First-principles data

## aqueous In–As oxidation reaction between Cl2 and the In(OH)2(H2O)–AsH2 molecular cluster model of InAs, with 3 extra water molecules treated explicitly, 1 mol L⁻¹ etchant, oxidation via a multistep mechanism
r2SCAN-D4/SMD//B3LYP-D4 results
remark: this method missed its lab check; no saddle was found, so a constrained structure stands in for it; includes the metal's uptake of water; the metal may hold too few waters
ΔG of TS2 vs. separated reactants (As–O formation, 25 °C): -251.3 kJ mol⁻¹
free energy of the third transition state (In-As bond breaking) with respect to the isolated reactants at 25 °C: -250.4 kJ mol⁻¹

## aqueous-phase B–O bond scission by H2O, assisted by NH3, in the B(OH)F–OSi(OH)3 cluster model of borosilicate glass, associative pathway, 3 additional explicit waters, etchant concentration 1 mol/L
r2SCAN-D4/SMD//B3LYP-D4 results
remark: this method missed its lab check; in ωB97M-V/SMD it lies below a neighboring minimum, so is no barrier from that side
ΔG(separated reactants → TS2) at 25 °C (H transfer): -16.2 kJ mol⁻¹

## the aqueous cleavage of the Si-O bond of Si(OH)3-OH by water (helped by NH3), 3 further explicit waters, etchant at 1 mol/L, associative path
r2SCAN-D4/SMD//B3LYP-D4 results
remark: this method missed its lab check; in ωB97M-V/SMD it lies below a neighboring minimum, so is no barrier from that side
ΔG(separated reactants → TS2) at 25 °C (H transfer): 39.0 kJ mol⁻¹
relative Gibbs energy of the third transition state (hydrogen transfer, 25 °C, separated reactants = 0): 39.3 kJ mol⁻¹

## wet-chemical oxidation by H2O2 of the Si-C bond of Si(OH)F2-CH2SiH3, a molecular cluster representing SiC or SiCO, in water, with 3 extra water molecules treated explicitly, 1 mol L⁻¹ etchant, oxidation via a multistep mechanism
ωB97M-V/C-PCM//B3LYP-D4 results
remark: this method missed its lab check; probably too high, as this functional overestimates saddles with a long O-O bond
free-energy barrier height of TS2 vs. free reactants (C–O made, Si–C and O–O broken, H transferred), 25 °C: 134.2 kJ mol⁻¹

## HF2⁻-mediated Si–Si scission of SiH3-SiH3 (a cluster representing silicon) in aqueous medium, associative pathway, 4 additional explicit waters, etchant concentration 1 mol/L
DLPNO-CCSD(T)/CBS//B3LYP-D4 plus ωB97M-V/SMD solvation results
remark: this method missed its lab check; no saddle was found, so a constrained structure stands in for it
ΔG(separated reactants → TS2) for Si–Si bond cleavage at 25 °C: 100.5 kJ mol⁻¹

## oxidative attack of H2SO5 on the Si–Si bond of SiH(SiH3)(OH)–SiH3 (a cluster representing silicon) in water, nonconcerted oxidation, 3 additional explicit H₂O, 1 M preformed etchant complex
ωB97M-V/C-PCM//B3LYP-D4 results
remark: this method missed its lab check; probably too high, as this functional overestimates saddles with a long O-O bond
Gibbs energy of the second transition state relative to the separated reactants (2 Si-O bonds form, Si-Si breaks, O-O breaks and H transfer, 25 °C): 100.5 kJ/mol

## wet-chemical step in which aqueous HF2⁻ breaks the Si-Cl bond on post-halogen-etch silicon (modeled as the cluster Si(SiH3)3-Cl), associative pathway, 2 additional explicit waters, etchant concentration 1 mol/L
ωB97M-V/SMD//B3LYP-D4 results
remark: this method missed its lab check; no saddle was found, so a constrained structure stands in for it
ΔG‡(TS2) with respect to the separated reactants for Si–Cl bond scission at 25 °C: -11.6 kJ mol⁻¹

## breaking of the gallium-oxygen (Ga-O) bond of the Ga2O3 model cluster Ga(OH)2(H2O)-OGa(OH)2(H2O) by ethanedioic acid in water, 3 additional explicit water molecules, 1 M etchant, pathway in which the metal first binds the incoming group
r2SCAN-D4/SMD//B3LYP-D4 results
remark: this method missed its lab check; no saddle was found, so a constrained structure stands in for it; includes the metal's uptake of water; the metal may hold too few waters; forms with a further bridge, which can be much lower, were left out
ΔG of TS2 vs. separated reactants (Ga–O formation, 25 °C): -43.8 kJ mol⁻¹